Computed values

MgPtSn (P-62m), (10-10) surface, 4.3 Å film / PET-OMat-S (machine-learned potential) (remark: doubtful) / specific surface energy: 0.86 J m⁻²
aluminium nitride (1 1 0) (P42/mnm), 9.4 Å thick layer / LDA / CBM depth below vacuum: 3.61 eV [experiment: AlN (P63mc): electron affinity 1.9 eV]
TaWS3Se (Cm) / r2SCAN+SOC / electronic density of states near the Fermi level (within about 0.2 eV): 0.433 states/eV per atom
Zr3NiSi3 (C2/m), Ge_Si center (next to 1 Ni, 1 Si and 7 Zr), Ge doping level: 8.33% / PBEsol / electronic density of states near the Fermi level (within about 0.4 eV): 0.496 states/eV per atom